Computed values

Calculations on a two-dimensional (2D) nanosheet of ScGeTe3 (space group P21/m) (layer count 1) with HSE06 hybrid DFT (remark: doubtful: it includes the strain energy of another functional's geometry) yield an E_form of -0.7 eV atom⁻¹.
Calculations on arsenopyrite-type IrN2 with SCAN (remark: doubtful: it includes the strain energy of another functional's geometry) yield an E_form of 0.3 eV atom⁻¹.
Calculations on Sc2SbTe (space group R-3m) with DFT (PBEsol) yield an E_form of -1.1 eV atom⁻¹.
With MACE-MPA-0 (machine-learned potential), we obtain for inverse Heusler Mn2FeAl (space group F-43m) an E_form of -0.2 eV atom⁻¹.
With DFT (PBEsol), we obtain for Ga5As4Sb (space group I-4m2) an E_form of -0.3 eV atom⁻¹.
With AM05, we obtain for Ca4CdCu3O8 (space group I4/mmm) (remark: doubtful: it includes the strain energy of another functional's geometry) an E_form of -1.8 eV atom⁻¹.
With SevenNet-l3i5 (machine-learned potential), we obtain for BaSr2CaZr2Ti2O12 (space group R3m) an E_form of -3.1 eV atom⁻¹.
With RPA@r²SCAN, we obtain for Ti3Si (space group Pm-3n) an E_form of -0.4 eV atom⁻¹.
With MACE-MPA-0 (machine-learned potential), we obtain for BaAg2Al2 (space group I4/mmm) an E_form of -0.2 eV atom⁻¹.
Calculations on Rb2ZrBrCl5 (space group I4mm) with SevenNet-0 (machine-learned potential) yield an E_form of -2.0 eV atom⁻¹.
With HSE06 hybrid DFT, we obtain for Cu8Li5Zn (space group C2/m) (remark: doubtful: it includes the strain energy of another functional's geometry) an E_form of 0.0 eV atom⁻¹.
Calculations on Ce2Pt5RhB2 (space group I4/mmm) with DFT (PBEsol) yield an E_form of -0.6 eV atom⁻¹.
Calculations on TiMo (space group Pmmn) with r²SCAN+rVV10 yield an E_form of -0.1 eV atom⁻¹.
With optPBE-vdW, we obtain for CaZn2Sb2 (space group Amm2) (remark: doubtful: it includes the strain energy of another functional's geometry) an E_form of -0.4 eV atom⁻¹.
With DFT (PBEsol), we obtain for RuIr (space group I41/amd) an E_form of 0.0 eV atom⁻¹.
With HSE06 hybrid DFT, we obtain for NiCuAl (space group Cmcm) (remark: doubtful: it includes the strain energy of another functional's geometry) an E_form of -0.4 eV atom⁻¹.
As measured, Zn2SiO4 (R-3) has a formation enthalpy of -1636.7 kJ/mol (298 K). Calculations on Zn2SiO4 (space group I-42d) with DFT (PBEsol) yield an E_form of -2.1 eV atom⁻¹.
Calculations on Sr2PbSnO6 (space group P21/c) with PBEsol+D3(BJ) (remark: doubtful: it includes the strain energy of another functional's geometry) yield an E_form of -2.2 eV atom⁻¹.
With PET-OMat-S (machine-learned potential), we obtain for Nb2RhCo (space group P4/mmm) an E_form of -0.2 eV atom⁻¹.
In the lab, PbI2 (P-3m1) shows a formation enthalpy of -175.48 kJ/mol, or -0.60624 eV/atom (298 K). With HSE06 hybrid DFT, we obtain for 14H-PbI2 (remark: doubtful: it includes the strain energy of another functional's geometry) an E_form of -0.8 eV atom⁻¹.
With DFT (PBEsol), we obtain for RuFeIrSi (space group F-43m) an E_form of -0.3 eV atom⁻¹.
Calculations on Mn2ZnC (space group R3m) with DFT-LDA (remark: doubtful: it includes the strain energy of another functional's geometry) yield an E_form of -0.1 eV atom⁻¹.
With SOGGA, we obtain for Hf6Co4SiGe5 (space group Cm) an E_form of -0.8 eV atom⁻¹.
With rev-vdW-DF2, we obtain for ZrHf2Se5S (space group Cm) an E_form of -1.4 eV atom⁻¹.
With rev-vdW-DF2, we obtain for TaTi2Mo5 (space group P42/mmc) (remark: doubtful: it includes the strain energy of another functional's geometry) an E_form of -0.1 eV atom⁻¹.
With N12, we obtain for La2Se3S (space group Imm2) an E_form of -1.6 eV atom⁻¹.
With SG4, we obtain for Al2AsN (space group Cm) an E_form of -0.7 eV atom⁻¹.
With r2SCAN meta-GGA, we obtain for CaMgAu2 (space group P4/mmm) an E_form of -0.7 eV atom⁻¹.
With DFT (PBEsol), we obtain for Sr3Al2Sn4 (space group C2/m) an E_form of -0.5 eV atom⁻¹.
When BeF2 (phase not stated) is measured, the formation enthalpy is -1014 kJ/mol (298 K). With r2SCAN meta-GGA, we obtain for α-cristobalite BeF2 (space group P41212) an E_form of -3.5 eV atom⁻¹.
Calculations on BeCd2HgTe4 (space group I-42m) with rMS-RPBEl yield an E_form of -0.4 eV atom⁻¹.
Calculations on ScTi3 (space group Pmmn) with HSE06 hybrid DFT (remark: doubtful: it includes the strain energy of another functional's geometry) yield an E_form of 0.1 eV atom⁻¹.